According to HSE06//r2SCAN+rVV10, initially bare amorphous Al2O3, after adsorbing 9.9 HBr per nm² (1.11 nm² cell) (remark: a rebuilt layer, which a real surface needn't reach; one patch of a glass that a learned potential made) has a shift of the vacuum level from the unmodified surface (against the potential deep in the slab) of 1.79 eV.